Computed values

Task: estimate the LAK result for a 2D sheet of Al1 Ga1 I2 P2 Zn1 (remark: doubtful).
Answer: ionization energy 5.5 eV

Q: What does PBEsol give for Co3Pd (Imm2)?
A: The lattice constant a is 2.571 Å, the lattice constant b is 8.213 Å, the lattice constant c is 4.407 Å, the density is 10.11 g/cm³, the mean distance to the nearest neighbour is 2.485 Å and the shortest distance between two atoms is 2.475 Å.

Q: What does PBE+D3(BJ) give for a sheet of HfVS4 (C2/m) (2 layers)?
A: The work function is 5.8 eV.

Q: What does PW91 give for Ag9 Au1 In2 (P4/mmm, #123)?
A: The bulk modulus is 97 GPa.